When one impact of a neutral 35 eV Ar atom on restructured variant of non-crystalline Si3N4 carrying both NH and F (normal incidence aimed 1.77 Å from H and 1.30 Å from N, the first 0.7 Å above the top and the second at the top, slab at 0 K, at F_max on the projectile) is calculated with PBEsol on r2SCAN geometries (remark: not checked against measurements; one trajectory, not a mean; a learned potential made the glass), the potential energy relative to the slab at rest and the projectile at infinity is 15.14 eV.
We ran B2GP-PLYP-D3(BJ)//ωB97X-D3(BJ) on the gas-phase ion-pair formation e⁻ + TeH(NHtBu) → TeH⁻ + NHtBu⁺ (rearranged) + e⁻ (remark: not checked against measurements) and found that its thermochemical onset at 0 K is 4.93 eV.
We ran r²SCAN on a Zn atom (bonded to 4 O at 1.88 to 2.11 Å) in amorphous In-Ga-Zn oxide (In:Ga:Zn = 2:3:1) (defect-free, quenched sample 7) (remark: such values missed their lab check; a learned potential made the glass) and found that its ⁶⁷Zn NQCC (C_Q) is 24.3 MHz and its η (EFG) is 0.83.
When an O atom (bonded to 1 In and 2 Ga; 3.60 Å from the defect) at an O vacancy (charge +2; the missing O was bonded to 3 Ga; nearest metals Ga at 1.8 Å, Ga at 2.0 Å, Ga at 2.3 Å, Ga at 2.5 Å and Ga at 3.2 Å) in amorphous In-Ga mixed oxide with a molar In-to-Ga ratio of 1:5 is calculated with LAK on r2SCAN geometries (remark: such values missed their lab check; a learned potential made the glass; includes a lasting rearrangement of the glass), the ¹⁷O NMR quadrupolar coupling parameter C_Q is 5.86 MHz.
We ran r²SCAN on a vacant Se site complexed with a vacant Zn site (Va_Se–Va_Zn) in zinc(II) selenide (ZnSe) (charge state 0) (remark: such values missed their lab check, which had only other elements) and found that its Se 3d core-electron binding energy shift ΔCEBE referenced to defect-free bulk (initial-state model, mean of 3 atoms at a distance of 2.9 Å from the defect centre) is -0.80 eV, its Zn 2p core-electron binding energy shift ΔCEBE referenced to defect-free bulk (initial-state model, mean of 3 atoms at a distance of 3.6 Å from the defect centre) is 0.60 eV, its Zn 2p core-electron binding energy shift ΔCEBE referenced to defect-free bulk (initial-state model, mean of 6 atoms at a distance of 4.1 Å from the defect centre) is -0.23 eV, its Zn 2p core-electron binding energy shift ΔCEBE referenced to defect-free bulk (initial-state model, mean of 3 atoms at a distance of 4.9 Å from the defect centre) is -0.34 eV and its defect-induced change in the 3d binding energy of one selenium atom 5.1 Å from the center of the defect (initial-state model, relative to the perfect crystal) is 0.32 eV.
When an O atom (bonded to 3 Ga; 2.87 Å from the defect) at interstitial H (charge -1; as a hydroxyl; nearest metals Zn at 2.5 Å, Ga at 2.5 Å, Ga at 2.5 Å, Ga at 2.6 Å and Ga at 2.8 Å) in amorphous Ga-Zn mixed oxide with a molar Ga-to-Zn ratio of 5:1 is calculated with r²SCAN (remark: such values missed their lab check; a learned potential made the glass; metals trap two of the electrons; includes a lasting rearrangement of the glass), the ¹⁷O NMR quadrupolar coupling parameter C_Q is 5.18 MHz and the η (EFG) is 0.47.
When a single Al adatom on W(100) is calculated with transition-state theory on r2SCAN+rVV10 (remark: this method missed its lab check on barriers; the slab's magnetism may be an artefact), the adatom hop rate per path along the easy diffusion direction at 25 °C is 9.2e-12 s⁻¹, the adatom hop rate per path along the easy diffusion direction at 100 °C is 6e-07 s⁻¹, the adatom hop rate per path along the easy diffusion direction at 250 °C is 0.19 s⁻¹ and the adatom hop rate per path along the easy diffusion direction at 400 °C is 210 s⁻¹.
We ran HSE06 on substitutional Ge complexed with a Si interstitial (Ge_Si–Si_i) in elemental silicon (Si) (N↑ − N↓ equivalent to 1 μB at q = +1 and 0 μB at q = 0, higher-lying local minimum at q = +1) (remark: it has rearranged away from the named sites; one charge is never the lowest (negative U); such energies were too low in their lab check) and found that its E_em for electron capture at q = +1 (vertical, if radiative) is 0.50 eV, its E_abs for electron photoemission to the conduction band from q = 0 (vertical) is 1.09 eV and its vertical photoionisation energy for hole release from charge state +1 is 0.64 eV.
When the reaction AsH3(g) + Cl* → AsH2* + HCl(g) (exchange with a surface group; the molecule's H atom bonds to the surface group's Cl atom, and the rest of the molecule stays on the surface) at a surface Ga atom on otherwise clean GaP(001)(2×4) terminated by heterodimers (hydrogen attached to an adjacent phosphorus atom, in-plane cell area 2.36 nm²) is calculated with RPBE//r2SCAN+rVV10 (remark: not checked against measurements; the barrier may be largely the molecule's release from another site), the activation barrier (largest energy increase from a minimum to a saddle) is 1.00 eV, the energy of the transition state with respect to the infinitely separated reactants is 0.90 eV, the reverse barrier (from the adsorbed state) is 1.12 eV and the overall ΔE‡ including the desorption step (greatest rise from any state to any that follows it) is 1.00 eV.
We ran r²SCAN on heavily doped ZnTe (F-43m) with 1.56% substitution of Te by Cl ([Cl] = 2.8×10²⁰ cm⁻³) (regular array of uncharged dopant atoms, r2SCAN+rVV10-optimized cell of the undoped host, spin-orbit effects omitted) (remark: not checked against measurements) and found that its position of the L conduction-band minimum relative to E_c before doping is 0.355 eV and its dopant-induced change in the L-valley offset from the conduction band edge is 0.182 eV.
We ran PBEsol ΔSCF on HSE06 geometries on an O atom (bonded to 3 Ga at 1.88 to 1.97 Å; 4.8 Å from the defect's centre; 1.4 Å into the β-Ga2O3 from the interface) at an O vacancy (charge 0; 6.0 Å into the β-Ga2O3 from the interface) in a stack of amorphous Al2O3 on (-201) β-Ga2O3 (remark: atoms' shifts narrowly missed their lab check; one small model of the interface; the glass has partly ordered) and found that its O 1s binding-energy shift (ΔE_B) with respect to the average line in the β-Ga2O3 without the defect is -0.43 eV, its initial-state part of the O 1s shift (relative to the mean line inside the β-Ga2O3 without the defect) is -0.46 eV and its final-state (screening) part of the O 1s shift (relative to the mean line inside the β-Ga2O3 without the defect) is 0.03 eV.
When Sr on Pb's site in Pb2ZrTiO6 in R3m (on the 3a site with 9 O neighbours at a mean 2.77 Å, with the pure elements as reservoirs) is calculated with r2SCAN with HSE06 band edges (remark: a lower state may be missing; not checked against measurements), the formation energy ΔE_f with the Fermi level at the center of the bandgap is -4.35 eV and the favored charge state for the Fermi level at the gap center is 0.00 e.